Relaxed structures from a DFT study of the reaction Cl* + AlMe2* → AlMe2Cl (ligand's removal by a reducing agent's fragment; following AlMe2Cl → AlMe2* + Cl*; the grafted Al is bonded to three Rh of the surface) on bare Rh(111)

They can include metastable forms and reference structures, such as a clean host or a free molecule. Learned potentials proposed many of the starting structures, and made any amorphous part.

A slab (AlC2ClH6Rh64, net moment 2 μB), relaxed in r2SCAN+rVV10 with the first 32 atoms held:
74
Lattice="10.7142 0 0 -5.3571 9.2788 0 0 0 22.5" pbc="T T F"
Rh 0 1.546 6
Rh 2.679 1.546 6
Rh 5.357 1.546 6
Rh 8.036 1.546 6
Rh -1.339 3.866 6
Rh 1.339 3.866 6
Rh 4.018 3.866 6
Rh 6.696 3.866 6
Rh -2.679 6.186 6
Rh 0 6.186 6
Rh 2.679 6.186 6
Rh 5.357 6.186 6
Rh -4.018 8.506 6
Rh -1.339 8.506 6
Rh 1.339 8.506 6
Rh 4.018 8.506 6
Rh 1.339 0.773 8.187
Rh 4.018 0.773 8.187
Rh 6.696 0.773 8.187
Rh 9.375 0.773 8.187
Rh 0 3.093 8.187
Rh 2.679 3.093 8.187
Rh 5.357 3.093 8.187
Rh 8.036 3.093 8.187
Rh -1.339 5.413 8.187
Rh 1.339 5.413 8.187
Rh 4.018 5.413 8.187
Rh 6.696 5.413 8.187
Rh -2.679 7.732 8.187
Rh 0 7.732 8.187
Rh 2.679 7.732 8.187
Rh 5.357 7.732 8.187
Rh 0.003 0 10.343
Rh 8.028 0.005 10.331
Rh 1.343 2.315 10.341
Rh 4.012 2.313 10.327
Rh 6.697 2.31 10.329
Rh 9.37 2.315 10.343
Rh -2.679 4.643 10.337
Rh 2.677 4.636 10.34
Rh -4.015 6.962 10.326
Rh 1.33 6.955 10.324
Rh 4.012 6.959 10.337
Rh 2.697 0.012 10.389
Rh 0.012 4.637 10.375
Rh 5.339 4.626 10.366
Rh -1.335 6.975 10.356
Rh -0.006 9.277 10.367
Rh -0.036 1.531 12.495
Rh 2.665 1.524 12.521
Rh 8.033 1.546 12.504
Rh 5.371 1.578 12.504
Rh -1.358 3.862 12.498
Rh 1.295 3.888 12.531
Rh 4.052 3.89 12.53
Rh 6.703 3.864 12.498
Rh -2.686 6.17 12.484
Rh -0.001 6.182 12.495
Rh 2.682 6.215 12.493
Rh 5.361 6.193 12.488
Rh -4.038 8.497 12.486
Rh 1.377 8.473 12.512
Rh 4.012 8.504 12.5
Rh -1.368 8.477 12.724
Al 5.561 0.097 14.445
Cl 2.654 3.112 14.392
H -2.76 7.73 14.754
C -1.802 8.258 14.813
H -1.146 7.602 15.4
H -2.011 9.174 15.381
C 6.066 0.441 16.293
H 7.035 0.943 16.323
H 5.335 1.086 16.787
H 0.785 8.794 16.869

A slab (AlC2ClH6Rh64, net moment 1.9 μB), relaxed in r2SCAN+rVV10 with the first 32 atoms held:
74
Lattice="10.7142 0 0 -5.3571 9.2788 0 0 0 22.5" pbc="T T F"
Rh 0 1.546 6
Rh 2.679 1.546 6
Rh 5.357 1.546 6
Rh 8.036 1.546 6
Rh -1.339 3.866 6
Rh 1.339 3.866 6
Rh 4.018 3.866 6
Rh 6.696 3.866 6
Rh -2.679 6.186 6
Rh 0 6.186 6
Rh 2.679 6.186 6
Rh 5.357 6.186 6
Rh -4.018 8.506 6
Rh -1.339 8.506 6
Rh 1.339 8.506 6
Rh 4.018 8.506 6
Rh 1.339 0.773 8.187
Rh 4.018 0.773 8.187
Rh 6.696 0.773 8.187
Rh 9.375 0.773 8.187
Rh 0 3.093 8.187
Rh 2.679 3.093 8.187
Rh 5.357 3.093 8.187
Rh 8.036 3.093 8.187
Rh -1.339 5.413 8.187
Rh 1.339 5.413 8.187
Rh 4.018 5.413 8.187
Rh 6.696 5.413 8.187
Rh -2.679 7.732 8.187
Rh 0 7.732 8.187
Rh 2.679 7.732 8.187
Rh 5.357 7.732 8.187
Rh 2.681 0.002 10.327
Rh 10.708 0 10.337
Rh 9.366 2.324 10.333
Rh -0.007 4.633 10.343
Rh 2.68 4.637 10.34
Rh 5.352 4.633 10.328
Rh 8.035 4.629 10.33
Rh -1.341 6.963 10.336
Rh 4.015 6.957 10.339
Rh 2.668 9.274 10.325
Rh 5.361 0.017 10.354
Rh 1.346 2.315 10.353
Rh 4.034 2.336 10.381
Rh 6.688 2.318 10.367
Rh 6.679 6.947 10.365
Rh 1.35 6.957 10.375
Rh -0.009 1.545 12.5
Rh 2.661 1.544 12.502
Rh 8.07 1.512 12.51
Rh -1.344 3.865 12.506
Rh 1.299 3.855 12.495
Rh 4.004 3.858 12.51
Rh 6.709 3.898 12.51
Rh -2.672 6.184 12.498
Rh -0.02 6.182 12.497
Rh 2.632 6.212 12.531
Rh 5.392 6.212 12.53
Rh -4.016 8.511 12.487
Rh -1.342 8.48 12.479
Rh 1.335 8.505 12.5
Rh 4.02 8.535 12.493
Rh 5.309 1.522 12.72
Al 6.901 2.403 14.43
Cl 3.991 5.435 14.392
H 3.426 1.269 14.598
C 4.523 1.417 14.682
H 4.904 0.547 15.224
H 4.618 2.312 15.308
C 7.201 2.56 16.344
H 8.245 2.817 16.537
H 6.575 3.344 16.778
H 6.979 1.624 16.863

A slab (AlC2ClH6Rh64, net moment 2.3 μB), relaxed in r2SCAN+rVV10 with the first 32 atoms held:
74
Lattice="10.7142 0 0 -5.3571 9.2788 0 0 0 22.5" pbc="T T F"
Rh 0 1.546 6
Rh 2.679 1.546 6
Rh 5.357 1.546 6
Rh 8.036 1.546 6
Rh -1.339 3.866 6
Rh 1.339 3.866 6
Rh 4.018 3.866 6
Rh 6.696 3.866 6
Rh -2.679 6.186 6
Rh 0 6.186 6
Rh 2.679 6.186 6
Rh 5.357 6.186 6
Rh -4.018 8.506 6
Rh -1.339 8.506 6
Rh 1.339 8.506 6
Rh 4.018 8.506 6
Rh 1.339 0.773 8.187
Rh 4.018 0.773 8.187
Rh 6.696 0.773 8.187
Rh 9.375 0.773 8.187
Rh 0 3.093 8.187
Rh 2.679 3.093 8.187
Rh 5.357 3.093 8.187
Rh 8.036 3.093 8.187
Rh -1.339 5.413 8.187
Rh 1.339 5.413 8.187
Rh 4.018 5.413 8.187
Rh 6.696 5.413 8.187
Rh -2.679 7.732 8.187
Rh 0 7.732 8.187
Rh 2.679 7.732 8.187
Rh 5.357 7.732 8.187
Rh 5.366 0.008 10.343
Rh 10.709 0.003 10.336
Rh 1.339 2.321 10.338
Rh 4.014 2.324 10.324
Rh 9.374 2.313 10.336
Rh -2.676 4.634 10.339
Rh 2.674 4.64 10.336
Rh -4.016 6.96 10.33
Rh -1.336 6.963 10.338
Rh 1.337 6.952 10.32
Rh 4.009 6.968 10.337
Rh 2.69 0.02 10.372
Rh 8.032 0.02 10.364
Rh 6.707 2.31 10.352
Rh 0 4.626 10.398
Rh 5.348 4.623 10.366
Rh 0.006 1.504 12.477
Rh 2.687 1.508 12.528
Rh 5.356 1.557 12.512
Rh -1.336 3.867 12.548
Rh 1.322 3.897 12.524
Rh 4.051 3.893 12.524
Rh 6.675 3.899 12.484
Rh -2.682 6.203 12.489
Rh -0.004 6.203 12.494
Rh 2.683 6.222 12.489
Rh 5.362 6.207 12.492
Rh -4.014 8.492 12.493
Rh -1.332 8.496 12.518
Rh 1.354 8.474 12.513
Rh 4.028 8.504 12.508
Rh 8.065 1.591 12.714
Al 6.517 0.612 14.44
C 8.715 2.641 14.43
Cl 2.668 3.107 14.384
H -1.394 3.63 14.382
H 9.4 1.993 14.986
H 7.885 2.946 15.075
C 6.445 0.649 16.383
H 6.098 1.621 16.743
H 7.429 0.455 16.816
H 0.399 9.166 16.754

A slab (AlC2ClH6Rh64, net moment 2 μB), relaxed in r2SCAN+rVV10 with the first 32 atoms held:
74
Lattice="10.7142 0 0 -5.3571 9.2788 0 0 0 22.5" pbc="T T F"
Rh 0 1.546 6
Rh 2.679 1.546 6
Rh 5.357 1.546 6
Rh 8.036 1.546 6
Rh -1.339 3.866 6
Rh 1.339 3.866 6
Rh 4.018 3.866 6
Rh 6.696 3.866 6
Rh -2.679 6.186 6
Rh 0 6.186 6
Rh 2.679 6.186 6
Rh 5.357 6.186 6
Rh -4.018 8.506 6
Rh -1.339 8.506 6
Rh 1.339 8.506 6
Rh 4.018 8.506 6
Rh 1.339 0.773 8.187
Rh 4.018 0.773 8.187
Rh 6.696 0.773 8.187
Rh 9.375 0.773 8.187
Rh 0 3.093 8.187
Rh 2.679 3.093 8.187
Rh 5.357 3.093 8.187
Rh 8.036 3.093 8.187
Rh -1.339 5.413 8.187
Rh 1.339 5.413 8.187
Rh 4.018 5.413 8.187
Rh 6.696 5.413 8.187
Rh -2.679 7.732 8.187
Rh 0 7.732 8.187
Rh 2.679 7.732 8.187
Rh 5.357 7.732 8.187
Rh 0.003 0 10.343
Rh 8.028 0.005 10.332
Rh 1.343 2.315 10.341
Rh 4.011 2.313 10.328
Rh 6.697 2.31 10.329
Rh 9.37 2.315 10.343
Rh -2.679 4.643 10.337
Rh 2.676 4.637 10.34
Rh -4.015 6.962 10.326
Rh 1.33 6.955 10.324
Rh 4.012 6.959 10.337
Rh 2.697 0.012 10.389
Rh 0.011 4.637 10.375
Rh 5.339 4.626 10.366
Rh -1.335 6.976 10.356
Rh -0.007 9.277 10.367
Rh -0.036 1.531 12.495
Rh 2.665 1.524 12.52
Rh 8.032 1.546 12.504
Rh 5.37 1.578 12.504
Rh -1.358 3.862 12.498
Rh 1.296 3.889 12.531
Rh 4.052 3.89 12.53
Rh 6.704 3.865 12.497
Rh -2.685 6.17 12.484
Rh -0.002 6.183 12.495
Rh 2.682 6.215 12.492
Rh 5.362 6.194 12.488
Rh -4.037 8.498 12.487
Rh 1.377 8.473 12.512
Rh 4.012 8.504 12.5
Rh -1.369 8.477 12.727
Al 5.564 0.099 14.444
Cl 2.654 3.113 14.39
H -2.792 7.748 14.749
C -1.825 8.261 14.809
H -1.178 7.596 15.395
H -2.019 9.181 15.377
C 6.047 0.435 16.298
H 7.031 0.906 16.345
H 5.328 1.108 16.772
H 0.725 8.791 16.883

A slab (AlC2ClH6Rh64, net moment 2 μB), relaxed in r2SCAN+rVV10 with the first 32 atoms held:
74
Lattice="10.7142 0 0 -5.3571 9.2788 0 0 0 25" pbc="T T F"
Rh 0 1.546 6
Rh 2.679 1.546 6
Rh 5.357 1.546 6
Rh 8.036 1.546 6
Rh -1.339 3.866 6
Rh 1.339 3.866 6
Rh 4.018 3.866 6
Rh 6.696 3.866 6
Rh -2.679 6.186 6
Rh 0 6.186 6
Rh 2.679 6.186 6
Rh 5.357 6.186 6
Rh -4.018 8.506 6
Rh -1.339 8.506 6
Rh 1.339 8.506 6
Rh 4.018 8.506 6
Rh 1.339 0.773 8.187
Rh 4.018 0.773 8.187
Rh 6.696 0.773 8.187
Rh 9.375 0.773 8.187
Rh 0 3.093 8.187
Rh 2.679 3.093 8.187
Rh 5.357 3.093 8.187
Rh 8.036 3.093 8.187
Rh -1.339 5.413 8.187
Rh 1.339 5.413 8.187
Rh 4.018 5.413 8.187
Rh 6.696 5.413 8.187
Rh -2.679 7.732 8.187
Rh 0 7.732 8.187
Rh 2.679 7.732 8.187
Rh 5.357 7.732 8.187
Rh 0.003 0 10.343
Rh 8.028 0.005 10.332
Rh 1.343 2.315 10.341
Rh 4.011 2.313 10.327
Rh 6.697 2.31 10.329
Rh 9.37 2.315 10.343
Rh -2.679 4.643 10.337
Rh 2.676 4.637 10.34
Rh -4.015 6.962 10.326
Rh 1.33 6.955 10.324
Rh 4.012 6.959 10.337
Rh 2.697 0.012 10.389
Rh 0.011 4.637 10.375
Rh 5.339 4.626 10.366
Rh -1.335 6.975 10.356
Rh -0.007 9.277 10.367
Rh -0.036 1.531 12.495
Rh 2.666 1.524 12.52
Rh 8.032 1.546 12.504
Rh 5.37 1.578 12.504
Rh -1.358 3.862 12.498
Rh 1.296 3.888 12.531
Rh 4.052 3.89 12.53
Rh 6.704 3.865 12.498
Rh -2.685 6.17 12.485
Rh -0.001 6.182 12.494
Rh 2.682 6.215 12.492
Rh 5.362 6.194 12.488
Rh -4.037 8.498 12.487
Rh 1.377 8.473 12.512
Rh 4.013 8.504 12.5
Rh -1.368 8.477 12.727
Al 5.565 0.099 14.445
Cl 2.654 3.113 14.391
H -2.759 7.719 14.757
C -1.805 8.257 14.814
H -1.144 7.608 15.403
H -2.02 9.173 15.378
C 6.064 0.441 16.294
H 7.031 0.947 16.327
H 5.329 1.083 16.788
H 0.787 8.795 16.87
